DFT results

Compound  Space group  Functional  Volume [Å³/atom]
LiBaAgSiS4  I-4  DFT (r2SCAN)  22.5
orthorhombic MoTi3  Immm  DFT (r2SCAN)  16.6
rhombohedral Al3ZnHf2  R-3m  DFT (r2SCAN)  16.8
LiBaCrF6  P21/c  r2SCAN+U  13.4
hexagonal Co12Ca2As7  P-6  DFT (r2SCAN)  13.3
rhombohedral Ni16MgSr2  R3m  DFT (r2SCAN)  13.1
trigonal SnGaPd4Ba2  P-3m1  DFT (r2SCAN)  25.0
YPtCu4  F-43m  DFT (r2SCAN)  14.3